DFT results

Formula	Symmetry	Method	Result	measured
apatite-type Sr5V3O12F	-	r²SCAN	position of the strongest Raman peak 876 cm⁻¹; area fraction of the most intense Raman line in per cent 26; differential Raman cross section per unit volume of the strongest line 120 ×10⁻⁹ per cm per sr; Raman efficiency (total) 460 ×10⁻⁹ per cm per sr; average electronic dielectric constant 3.21	-
La3ZnAlS7	P63, No. 173	r²SCAN	position of the strongest Raman peak 327 cm⁻¹; area fraction of the most intense Raman line in per cent 22; differential Raman cross section per unit volume of the strongest line 330 ×10⁻⁹ per cm per sr; Raman efficiency (total) 1500 ×10⁻⁹ per cm per sr; average electronic dielectric constant 6.13	-
L21 DyAg2In	-	r²SCAN	position of the strongest Raman peak 90 cm⁻¹	-
CsClO3	R3m, No. 160	r²SCAN	position of the strongest Raman peak 939 cm⁻¹; area fraction of the most intense Raman line in per cent 40; differential Raman cross section per unit volume of the strongest line 91 ×10⁻⁹ per cm per sr; Raman efficiency (total) 230 ×10⁻⁹ per cm per sr; average electronic dielectric constant 2.44	-
Y2O2(CN2)	P-3m1	r²SCAN	position of the strongest Raman peak 222 cm⁻¹; area fraction of the most intense Raman line in per cent 49; differential Raman cross section per unit volume of the strongest line 340 ×10⁻⁹ per cm per sr; Raman efficiency (total) 690 ×10⁻⁹ per cm per sr; average electronic dielectric constant 3.80	-
Ca3Ga2Si3O12	Ia-3d	r²SCAN	position of the strongest Raman peak 370 cm⁻¹; area fraction of the most intense Raman line in per cent 38; differential Raman cross section per unit volume of the strongest line 30 ×10⁻⁹ per cm per sr; Raman efficiency (total) 77 ×10⁻⁹ per cm per sr; average electronic dielectric constant 3.22	-
BaY2ZnO5	Pnma, No. 62	r²SCAN	position of the strongest Raman peak 412 cm⁻¹; area fraction of the most intense Raman line in per cent 9; differential Raman cross section per unit volume of the strongest line 15 ×10⁻⁹ per cm per sr; Raman efficiency (total) 160 ×10⁻⁹ per cm per sr; average electronic dielectric constant 4.20	-
anti-bixbyite Be3N2	-	r²SCAN	position of the strongest Raman peak 662 cm⁻¹; area fraction of the most intense Raman line in per cent 31; differential Raman cross section per unit volume of the strongest line 25 ×10⁻⁹ per cm per sr; Raman efficiency (total) 80 ×10⁻⁹ per cm per sr; average electronic dielectric constant 4.31	-
Cu6SnWS8	F-43m	r²SCAN	position of the strongest Raman peak 336 cm⁻¹; area fraction of the most intense Raman line in per cent 65; differential Raman cross section per unit volume of the strongest line 25000 ×10⁻⁹ per cm per sr; Raman efficiency (total) 39000 ×10⁻⁹ per cm per sr; average electronic dielectric constant 7.34	-
Si2(CN2)N2	Aea2, No. 41	r²SCAN	position of the strongest Raman peak 1626 cm⁻¹; area fraction of the most intense Raman line in per cent 42; differential Raman cross section per unit volume of the strongest line 130 ×10⁻⁹ per cm per sr; Raman efficiency (total) 310 ×10⁻⁹ per cm per sr; average electronic dielectric constant 3.34	-
Y2ScSbO7	Imma	r²SCAN	position of the strongest Raman peak 763 cm⁻¹; area fraction of the most intense Raman line in per cent 27; differential Raman cross section per unit volume of the strongest line 120 ×10⁻⁹ per cm per sr; Raman efficiency (total) 440 ×10⁻⁹ per cm per sr; average electronic dielectric constant 4.06	-
MgHfO3	R3c, No. 161	r²SCAN	position of the strongest Raman peak 287 cm⁻¹; area fraction of the most intense Raman line in per cent 15; differential Raman cross section per unit volume of the strongest line 28 ×10⁻⁹ per cm per sr; Raman efficiency (total) 190 ×10⁻⁹ per cm per sr; average electronic dielectric constant 3.84	-
CaLu2O4	Cmcm, No. 63	r²SCAN	position of the strongest Raman peak 377 cm⁻¹; area fraction of the most intense Raman line in per cent 32; differential Raman cross section per unit volume of the strongest line 35 ×10⁻⁹ per cm per sr; Raman efficiency (total) 110 ×10⁻⁹ per cm per sr; average electronic dielectric constant 3.96	-
ordered Hg0.25Zn0.75Te	Pmn21, No. 31	r²SCAN+rVV10 and r²SCAN	position of the strongest Raman peak 127 cm⁻¹; area fraction of the most intense Raman line in per cent 28; differential Raman cross section per unit volume of the strongest line 610 ×10⁻⁹ per cm per sr; Raman efficiency (total) 2200 ×10⁻⁹ per cm per sr; average electronic dielectric constant 8.55	-
Cs2CrO4	Pnma	r²SCAN	position of the strongest Raman peak 899 cm⁻¹; area fraction of the most intense Raman line in per cent 17; differential Raman cross section per unit volume of the strongest line 74 ×10⁻⁹ per cm per sr; Raman efficiency (total) 420 ×10⁻⁹ per cm per sr; average electronic dielectric constant 2.81	-
2H beta-GaSe	-	r²SCAN+rVV10 and r²SCAN	position of the strongest Raman peak 135 cm⁻¹; area fraction of the most intense Raman line in per cent 76; differential Raman cross section per unit volume of the strongest line 3800 ×10⁻⁹ per cm per sr; Raman efficiency (total) 5000 ×10⁻⁹ per cm per sr; average electronic dielectric constant 6.79	electronic permittivity = 5.76 (hexagonal, along c)
NaBaBi	P-62m, No. 189	r²SCAN+rVV10 and r²SCAN	position of the strongest Raman peak 63 cm⁻¹; area fraction of the most intense Raman line in per cent 45; differential Raman cross section per unit volume of the strongest line 4100 ×10⁻⁹ per cm per sr; Raman efficiency (total) 9100 ×10⁻⁹ per cm per sr; average electronic dielectric constant 9.52	-
Sr2Ta2O7	Cmcm, No. 63	r²SCAN	position of the strongest Raman peak 829 cm⁻¹; area fraction of the most intense Raman line in per cent 30; differential Raman cross section per unit volume of the strongest line 280 ×10⁻⁹ per cm per sr; Raman efficiency (total) 920 ×10⁻⁹ per cm per sr; average electronic dielectric constant 4.12	-
Cu3PS4	Pmn21	r²SCAN	position of the strongest Raman peak 370 cm⁻¹; area fraction of the most intense Raman line in per cent 48; differential Raman cross section per unit volume of the strongest line 14000 ×10⁻⁹ per cm per sr; Raman efficiency (total) 29000 ×10⁻⁹ per cm per sr; average electronic dielectric constant 8.65	-
InS	Pnnm, No. 58	r²SCAN	position of the strongest Raman peak 146 cm⁻¹; area fraction of the most intense Raman line in per cent 59; differential Raman cross section per unit volume of the strongest line 8800 ×10⁻⁹ per cm per sr; Raman efficiency (total) 15000 ×10⁻⁹ per cm per sr; average electronic dielectric constant 7.84	-
CsTlBr4	P212121, No. 19	r²SCAN+rVV10 and r²SCAN	position of the strongest Raman peak 172 cm⁻¹; area fraction of the most intense Raman line in per cent 43; differential Raman cross section per unit volume of the strongest line 2100 ×10⁻⁹ per cm per sr; Raman efficiency (total) 4900 ×10⁻⁹ per cm per sr; average electronic dielectric constant 3.57	-
C4H12BKO12Sr	P1, No. 1	r²SCAN+rVV10 and r²SCAN	position of the strongest Raman peak 3357 cm⁻¹; area fraction of the most intense Raman line in per cent 8; differential Raman cross section per unit volume of the strongest line 22 ×10⁻⁹ per cm per sr; Raman efficiency (total) 290 ×10⁻⁹ per cm per sr; average electronic dielectric constant 2.43	-
SiP2O7	P63/m, No. 176	r²SCAN	position of the strongest Raman peak 330 cm⁻¹; area fraction of the most intense Raman line in per cent 37; differential Raman cross section per unit volume of the strongest line 39 ×10⁻⁹ per cm per sr; Raman efficiency (total) 110 ×10⁻⁹ per cm per sr; average electronic dielectric constant 2.51	-
BaMg2P2	P-3m1	r²SCAN+rVV10 and r²SCAN	position of the strongest Raman peak 156 cm⁻¹; area fraction of the most intense Raman line in per cent 61; differential Raman cross section per unit volume of the strongest line 790 ×10⁻⁹ per cm per sr; Raman efficiency (total) 1300 ×10⁻⁹ per cm per sr; average electronic dielectric constant 7.25	-